DFT results

reaction CH3CF2(g) → CH3CF(g) + F(g), parent molecule: 1,1-difluoroethyl radical
functional: ωB97M-V//ωB97X-D3(BJ)
remark: not checked against measurements
bond dissociation energy at 0 K: 4.57 eV

gaseous HfEtCl2, name: dichloro(ethyl)hafnium
functional: binary-encounter-Bethe (BEB) theory on Hartree-Fock orbitals with an ωB97M-V threshold
remark: not checked against measurements; Hartree-Fock's electronic state may differ from DFT's
electron-impact ionization rate constant (Maxwellian EEDF, T_e = 2 eV): 5.6e-16 m³/s
electron-impact ionization rate constant (Maxwellian EEDF, T_e = 3 eV): 3.8e-15 m³/s
electron-impact ionization rate constant (Maxwellian EEDF, T_e = 5 eV): 2.3e-14 m³/s
electron-impact ionization rate constant (Maxwellian EEDF, T_e = 10 eV): 1.2e-13 m³/s

F2/RuAl(110) adsorption system with a bare substrate, coverage 1.00 per nm², reacted: split into 2 × F (on Al and Ru), 1 F-F bond opened
functional: r2SCAN+rVV10
shortest F-Ru bond length between adsorbate and surface: 2.31 Å
shortest F-Al bond length between adsorbate and surface: 1.76 Å

α-cristobalite SiO2(101) with 4.9 single silanols per nm², reaction O-Ru(C5H5)* + N2H4 → O-Ru(NHNH2)* + CpH (co-reactant's ligand exchange; following O-H* + RuCp2 → O-Ru(C5H5)* + CpH; the grafted Ru is bonded to one O and one OH of the surface), 1.63 nm² cell
functional: r2SCAN+rVV10
remark: this method missed its lab check on barriers; a spin crossing wasn't calculated
activation energy with respect to the adsorbed reactant: 1.29 eV
apparent barrier referenced to separated reactants: -0.31 eV
reverse reaction barrier measured from an intermediate: 0.64 eV
overall energy barrier including desorption (largest rise from any state to a later one): 4.01 eV

amorphous-phase InGaZnO4, Ga atom (bonded to 4 O; to 5 O without the defect; 2.70 Å from the defect) at an O vacancy holding two H (charge +2; as one H on metal and a hydroxyl; the missing O was bonded to 1 Ga and 3 Zn; nearest metals Zn at 1.8 Å, Zn at 1.9 Å, Zn at 2.7 Å, Ga at 3.1 Å and In at 3.4 Å)
functional: HSE06 on r2SCAN geometries
remark: such values missed their lab check; a learned potential made the glass
⁷¹Ga NMR quadrupolar coupling parameter C_Q: -20.0 MHz

breakup of free Ru(CO)3(NH3)⁺ into the NH3⁺ fragment ion and its neutral partner Ru(CO)3
functional: ωB97M-V//ωB97X-D3(BJ)
remark: not checked against measurements
dissociation energy (T = 0 K): 5.04 eV

restructured a-Si3N4 with NH2 and NH groups after adsorption of 6.9 HF molecules per nm², removal of one surface atom as NH3(g), 1.16 nm² cell
functional: HSE06//r2SCAN+rVV10
remark: not checked against measurements; a rebuilt layer, which a real surface needn't reach; an upper bound; one patch of a glass that a learned potential made
minimum removal energy over the sites sampled, any ligands coming from the surface: 0.26 eV

inward diffusion of B at the Al/Sc-terminated Al3Sc(111) surface, 1.1 B atoms/nm², from its most stable site up to 2.15 Å deep to that 2.15 to 4.3 Å deep
functional: rev-vdW-DF2 + harmonic transition-state theory
remark: not checked against measurements; a host atom moved far off its site
log₁₀ k (T = 200 °C, k in s⁻¹): -6.8
log₁₀ k (T = 300 °C, k in s⁻¹): -3.4
log₁₀ k (T = 400 °C, k in s⁻¹): -1.1

platinum (space group Fm-3m, No. 225), kink on the close-packed B-type step (triangular microfacet) on the (111) surface, unreconstructed, from the vicinal (17 19 9) surface with kinks 12.5 Å apart and terraces 8.0 Å wide, for the Pt atom with 6 neighbours within 3.32 Å
functional: PBEsol
atomic shift from the bulk-truncated position perpendicular to the vicinal plane (positive toward the vacuum): -0.23 Å
mean bond strain with respect to the bulk crystal: -3.9 %
occupied d-band center relative to the Fermi level: -2.57 eV

reaction Rh(acac)* + O* → Rh(CH3C(O)CHC(CH2)O)* + OH* on Rh(111), acac: acetylacetonate
functional: RPBE//rev-vdW-DF2
remark: the barrier may be too low, as DFT didn't follow the whole path
reaction barrier referenced to the separately adsorbed reactants: 1.18 eV

the reaction cyclo[CH2CH2CH2CH2CH2CH2CH2CH]* → cyclo[CH2CH2CH2CH2CH2CH2CHCH]* + H* on Ru(0001)
functional: rev-vdW-DF2
remark: this method missed its lab check
activation energy from the adsorbed reactant: 0.12 eV

the reaction BNB* → BN* + B* on Mo(321)
functional: harmonic transition-state theory on rev-vdW-DF2
remark: this method missed its lab check on barriers; a lower path, on which other bonds change too, may exist
log10 k_fwd (s⁻¹) at 200 °C: 7.8
log10 k_fwd (s⁻¹) at 300 °C: 8.8
log10 k_fwd (s⁻¹) at 400 °C: 9.4
log10 of the reverse rate constant in s⁻¹ at 300 °C, per site at unit coverages: 3.4

amorphous In-Zn oxide (In:Zn = 1:5), O atom (bonded to 4 Zn; 3.60 Å from the defect) at an O vacancy holding two H (charge +2; as one H on metal and a hydroxyl; the missing O was bonded to 1 In and 3 Zn; nearest metals Zn at 1.9 Å, Zn at 2.2 Å, In at 2.3 Å, Zn at 2.8 Å and Zn at 3.1 Å)
functional: r²SCAN
remark: not checked against measurements; a learned potential made the glass; without the cell's charged background, about 0.2 eV higher per unit of positive charge; with the core hole its sign may differ
O 1s binding energy shift without final-state effects, relative to the O average in the defect-free film: 0.15 eV
O 1s binding energy shift in the initial-state approximation, relative to the same atom without the defect: 0.14 eV

cubic indium oxide, interstitial C (C_i) diffusion, path: the lowest for long-range travel, charge +4
functional: r²SCAN
remark: not checked against measurements
barrier height for migration: 1.77 eV

a-HfO2 slab with 6.7 surface OH per nm², MoCl5 adsorbed on a full inhibitor layer of (dimethylamino)trimethylsilane (bound by SiMe3(NMe2) + H* → SiC3H9* + C2H7N; 2.5 per nm²), 1.19 nm² cell, gas at 10 Pa
functional: transition-state theory on HSE06-D3(BJ)//r2SCAN+rVV10
remark: not checked against measurements; one patch of a glass that a learned potential made; with estimated vibrations
log10(equilibrium coverage) of the molecularly adsorbed species at 400 °C, as a fraction of sites and with reactions neglected: -6.5

Al3Ru2 (space group I4/mmm, No. 139), interstitial N (N_i) diffusion
functional: PBEsol on rescaled r2SCAN geometries
remark: not checked against measurements; reaching this path from the most stable site may cost more
diffusion barrier in the (001) plane without zero-point correction: 1.24 eV
activation energy for migration in the (001) plane including r2SCAN zero-point energy: 1.21 eV